DFT results

HSE06@PBE gives a 2D sheet of BiSbSeTe2 (Pm, No. 6) (layer number N = 1) (remark: doubtful) an electron affinity of 4.2 eV.

HSE06@PBE predicts that the (110) Cd2ZnTe3 surface (Cmc21, No. 36) (4.4 Å thick layer) has an electron affinity of 2.9 eV.

LDA gives a 2D sheet of Bi2SSe2 (R-3m, No. 166) (2 layers thick) an electron affinity of 5.4 eV.

r2SCAN+rVV10 gives a 2D sheet of Sn2PtS3Se3 (Cm, No. 8) (2 layers thick) (remark: doubtful) an electron affinity of 4.7 eV.

PBE+D3(BJ) gives a 2D sheet of SnSe2 an electron affinity of 5.3 eV.

PBEsol gives the (11-20) InGaMgO4 surface (R3m, No. 160) (8.4 Å thick layer) an electron affinity of 4.2 eV.

HSE06@PBE predicts that a (010)-oriented surface of alumotantite (AlTaO4) (16.9 Å thick layer) has an electron affinity of 3.1 eV.

PBEsol+D3(BJ) gives the (100) surface of monoclinic InGaO3 (C2/m) (19.4 Å film) an electron affinity of 5.2 eV.